Calculations on Nb4B7C [P-6m2] with DFT (LDA) yield a near-Fermi-level density of states (DOS, window half-width ≈ 0.4 eV) of 0.210 states/eV per atom.
With r2SCAN+rVV10, we obtain for V_Cr^0 in MgCr2Te4 [Fd-3m] (28-atom simulation cell) (remark: doubtful: the moment doesn't fit the electron count, so bands are partly filled on this k-mesh) a net spin magnetization integrated over the cell of 18.12 μB and a largest on-site spin moment of 3.306 μB.
Calculations on Ru_Ta in trirutile-type MgTa2O6 (1 out of 8) with DFT-r2SCAN (remark: doubtful) yield a largest on-site spin moment of 1.767 μB.
With MS0, we obtain for AlZrTaO6 [P4_2nm] (remark: doubtful: it includes the strain energy of another functional's geometry) a formation energy of -3.24 eV/atom.
Calculations on a (0001)-oriented Ta2MoCo9 surface [P-3m1] (12.4 Å slab) with DFT-PBEsol yield a computed band gap of 0.00 eV.
With DFT-r2SCAN, we obtain for TiWMoAl9 [Fmm2] a lattice constant a of 5.360 angstrom, a unit-cell edge length b of 8.353 angstrom and a unit cell dimension c of 16.11 angstrom.
With DFT-HSE06, we obtain for the (0001) surface of Ag3Zn3In [P63/m] (11.6 Å film) (remark: doubtful: it includes the strain energy of another functional's geometry) a surface formation energy of 0.69 J/m².
Calculations on a neutral O interstitial in WCu4 [Pm] (30-atom cell) with r2SCAN+D3(BJ)-ATM yield a near-Fermi-level density of states (DOS, window half-width ≈ 0.4 eV) of 0.476 states/eV per atom.
Calculations on Hf2TiGe2 [P4/mbm] with r2SCAN+SOC (remark: doubtful: it includes the strain energy of another functional's geometry) yield a formation energy of -0.75 eV/atom.
With DFT-PBEsol, we obtain for the (11-20) surface of Sr3Bi2 [P-3m1] (5.6 Å film) a surface formation energy of 0.51 J/m².
Calculations on a (10-10)-oriented CaLa2ZrO6 surface [R-3] (3.4 Å slab) with DFT-PBEsol yield a surface formation energy of 0.86 J/m².
Calculations on a (11-20)-oriented Ba2Zn2SiSn surface [P-6m2] (9.0 Å slab) with DFT (LDA) (remark: doubtful: it includes the strain energy of another functional's geometry) yield a surface formation energy of 0.92 J/m².